Simulation summary

Crystal, Symmetry, System, Theory, Computed energy band gap [eV]
TiRhAg2Al8, P422, on the lattice of TiRhCu2Al8, DFT (PBEsol), 0.00